Simulation summary

crystal & space group & method & result \\
\hline
Y5SiTe4 & I4/m, #87 & r2SCAN+rVV10 & mean Bader effective charge QB of Y 1.66 e; mean Bader effective charge QB of Si -2.30 e; mean Bader effective charge QB of Te -1.50 e \\
ordered KTe0.5Se0.5 & Pnma, #62 & r2SCAN+rVV10 & mean Bader effective charge QB of K 0.79 e; mean Bader effective charge QB of Te -0.59 e; mean Bader effective charge QB of Se -0.99 e \\
ErZn5 & P63/mmc & DFT-r2SCAN & mean Bader effective charge QB of Er 1.53 e; mean Bader effective charge QB of Zn -0.31 e \\
YAg5Se4 & Immm, #71 & DFT-r2SCAN & mean Bader effective charge QB of Ag 0.33 e; mean Bader effective charge QB of Y 1.98 e; mean Bader effective charge QB of Se -0.91 e \\
La4PS3 & I4/mmm, #139 & r2SCAN+rVV10 & mean Bader effective charge QB of La 1.62 e; mean Bader effective charge QB of P -1.88 e; mean Bader effective charge QB of S -1.53 e \\
MnCr2Se4 & Fd-3m & DFT-r2SCAN & mean Bader effective charge QB of Mn 1.15 e; mean Bader effective charge QB of Cr 1.28 e; mean Bader effective charge QB of Se -0.93 e \\
Rb5OsO6 & C2/m & DFT-r2SCAN & mean Bader effective charge QB of Rb 0.84 e; mean Bader effective charge QB of Os 2.72 e; mean Bader effective charge QB of O -1.15 e \\
Zr13Pt2 & P-1, #2 & DFT-r2SCAN & mean Bader effective charge QB of Zr 0.37 e; mean Bader effective charge QB of Pt -2.40 e \\
C18H10CrN2O6 & P-1 & r2SCAN+rVV10 & mean Bader effective charge QB of N -0.88 e; mean Bader effective charge QB of H 0.08 e; mean Bader effective charge QB of Cr 1.29 e; mean Bader effective charge QB of C 0.39 e; mean Bader effective charge QB of O -1.22 e \\
NbPd9Cu2 & P4/mmm & DFT-r2SCAN & mean Bader effective charge QB of Nb 1.56 e; mean Bader effective charge QB of Pd -0.24 e; mean Bader effective charge QB of Cu 0.29 e \\
antiperovskite Sr3SbN & Pm-3m & r2SCAN+rVV10 & mean Bader effective charge QB of Sr 1.37 e; mean Bader effective charge QB of Sb -2.08 e; mean Bader effective charge QB of N -2.03 e \\
Ba3In3Ga & C2/m, #12 & DFT-r2SCAN & mean Bader effective charge QB of Ba 1.15 e; mean Bader effective charge QB of In -0.91 e; mean Bader effective charge QB of Ga -0.74 e \\
LaB6 & Pm-3m & DFT-r2SCAN & mean Bader effective charge QB of La 1.76 e; mean Bader effective charge QB of B -0.29 e \\
NbV2Rh & P4_2/mmc, #131 & DFT-r2SCAN & mean Bader effective charge QB of Nb 0.64 e; mean Bader effective charge QB of V 0.65 e; mean Bader effective charge QB of Rh -1.94 e \\
La2CuZn5 & Cmcm & DFT-r2SCAN & mean Bader effective charge QB of La 1.41 e; mean Bader effective charge QB of Cu -0.81 e; mean Bader effective charge QB of Zn -0.40 e \\
Ca5MgN & Immm, #71 & r2SCAN+rVV10 & mean Bader effective charge QB of Ca 1.07 e; mean Bader effective charge QB of Mg -3.23 e; mean Bader effective charge QB of N -2.14 e \\
Sc3Ru5Si2 & P4/mbm, #127 & DFT-r2SCAN & mean Bader effective charge QB of Sc 1.58 e; mean Bader effective charge QB of Ru -1.25 e; mean Bader effective charge QB of Si 0.75 e \\
GdZnAsO & P4/nmm, #129 & DFT-r2SCAN & mean Bader effective charge QB of Gd 2.05 e; mean Bader effective charge QB of Zn 0.51 e; mean Bader effective charge QB of As -1.20 e; mean Bader effective charge QB of O -1.37 e \\
Ni2Pt & Immm, #71 & DFT-r2SCAN & mean Bader effective charge QB of Ni 0.28 e; mean Bader effective charge QB of Pt -0.55 e \\
LiSc2SnO & P4/mmm & DFT-r2SCAN & mean Bader effective charge QB of Li 0.87 e; mean Bader effective charge QB of Sc 1.49 e; mean Bader effective charge QB of Sn -2.27 e; mean Bader effective charge QB of O -1.58 e \\
MnRh2Zn & P4/mmm, #123 & DFT-r2SCAN & mean Bader effective charge QB of Mn 0.85 e; mean Bader effective charge QB of Rh -0.64 e; mean Bader effective charge QB of Zn 0.42 e \\
MgPd4Ga2Al & R-3m, #166 & DFT-r2SCAN & mean Bader effective charge QB of Mg 1.62 e; mean Bader effective charge QB of Pd -1.07 e; mean Bader effective charge QB of Ga 0.40 e; mean Bader effective charge QB of Al 1.88 e \\
EuBe3O4 & P-62c & DFT-r2SCAN & mean Bader effective charge QB of Eu 1.60 e; mean Bader effective charge QB of Be 1.75 e; mean Bader effective charge QB of O -1.71 e \\
SbBr11 & P-1, #2 & r2SCAN+rVV10 & mean Bader effective charge QB of Sb 1.82 e; mean Bader effective charge QB of Br -0.17 e \\
CaEu2TaO6 & P2_1/c, #14 & DFT-r2SCAN & mean Bader effective charge QB of Ca 1.56 e; mean Bader effective charge QB of Eu 1.87 e; mean Bader effective charge QB of Ta 2.99 e; mean Bader effective charge QB of O -1.38 e \\
C16H36N4NiO4P2S4 & P-1, #2 & r2SCAN+rVV10 & mean Bader effective charge QB of N -1.52 e; mean Bader effective charge QB of H 0.05 e; mean Bader effective charge QB of Ni 0.59 e; mean Bader effective charge QB of C 0.28 e; mean Bader effective charge QB of P 3.32 e; mean Bader effective charge QB of O -1.37 e \\
Mn3Pd12In & P4/mmm, #123 & DFT-r2SCAN & mean Bader effective charge QB of Mn 0.97 e; mean Bader effective charge QB of Pd -0.31 e; mean Bader effective charge QB of In 0.84 e \\
SrMgAg2Ga & Imm2, #44 & DFT-r2SCAN & mean Bader effective charge QB of Sr 1.38 e; mean Bader effective charge QB of Mg 1.43 e; mean Bader effective charge QB of Ag -0.95 e; mean Bader effective charge QB of Ga -0.91 e \\
Co2NbGa & P63/mmc & DFT-r2SCAN & mean Bader effective charge QB of Co -0.61 e; mean Bader effective charge QB of Nb 1.19 e; mean Bader effective charge QB of Ga 0.02 e \\
BaSr4Ir & C2/m, #12 & DFT-r2SCAN & mean Bader effective charge QB of Ba 0.17 e; mean Bader effective charge QB of Sr 0.61 e; mean Bader effective charge QB of Ir -2.48 e \\
Nb3V8W & P3m1, #156 & DFT-r2SCAN & mean Bader effective charge QB of Nb 0.49 e; mean Bader effective charge QB of V -0.06 e; mean Bader effective charge QB of W -0.98 e \\
PbThI6 & P-31c, #163 & r2SCAN+rVV10 & mean Bader effective charge QB of Pb 1.04 e; mean Bader effective charge QB of Th 2.24 e; mean Bader effective charge QB of I -0.55 e \\